Simulation summary

| Formula | System | Theory | Remark | Arrhenius activation energy of molecular desorption (400 °C) [eV] | Log10 of the rate constant of molecular desorption in s⁻¹ (250 °C) | Log10 of the rate constant of molecular desorption in s⁻¹ (400 °C) | Log10 of the rate constant of molecular desorption in s⁻¹ (550 °C) |
|---|---|---|---|---|---|---|---|
| bare W(110) slab | TaCl5 adsorbed on a full inhibitor layer of aniline (bound by aniline → C6H6N* + ½ H2; 2.7 per nm²), less one molecule per cell,, 1.48 nm² supercell | transition-state theory on rev-vdW-DF2//r²SCAN+rVV10 | not checked against measurements; with estimated vibrations | 3.21 | -13.1 | -6.2 | -1.8 |